DFT results

We ran r2SCAN with HSE06 band edges on Cr_Hf in tetragonal HfO₂ (remark: such peaks were too low in GaN; this method missed its lab check on levels) and found that its free-to-bound emission peak (radiative electron capture, initial q = 0) is 1.91 eV.

When the reaction CH3CH* → CH3C* + H* on Ir(211) is calculated with rev-vdW-DF2 (remark: not checked against measurements), the ΔE of reaction with adsorbates at infinite separation is -0.57 eV.

When ZrO₂ in the tetragonal P42/nmc structure with V replacing 12.5% of the cations and N replacing 6.25% of the anions (stress-free, one quasi-random Zr28V4O60N4 cell) is calculated with r2SCAN+rVV10 (remark: not checked against measurements; the tetragonal cell is distorted, and is tetragonal only on average), the K_VRH is 180 GPa and the VRH shear modulus is 56 GPa.

We ran r2SCAN+rVV10 on HfO₂ in the orthorhombic Pbcn structure with 3.12% Ba on the cation sublattice and 1.56% charge-compensating vacancies on the O sublattice (clamped to the polar phase's (111) plane at +3% biaxial strain, in its own lowest orientation, one quasi-random Hf31BaO63 cell) and found that its CN_eff(Ba) is 6.8, its average bond length of Ba is 2.628 Å, its CN_eff(Hf) is 5.8, its average bond length of Hf is 2.096 Å, its CN_eff(O) is 2.9 and its average bond length of O is 2.098 Å.